Simulation summary

Compound & Space group & Theory & Shear elastic modulus [GPa] & E [GPa] & Poisson ratio & ρ [g cm⁻³] & Bulk modulus (K) [GPa] & Universal anisotropy factor A$_{U}$ \\
\hline
Cr$_{5}$Ga & No. 65 & DFT (r2SCAN) & 114 & 255 & 0.12 & 6.84 & 111 & 0.11 \\